First-principles data

| Formula | Symmetry | System | Method | E_surf [J/m²] |
|---|---|---|---|---|
| B1 YbTe(0 0 1) surface | - | 15.6 Å thick layer | MACE-MPA-0 (machine-learned potential) | 0.42 |
| Li4Cl3Br(11-20) surface | R-3m, rhombohedral | 7.4 Å thick layer | PBE | 0.24 |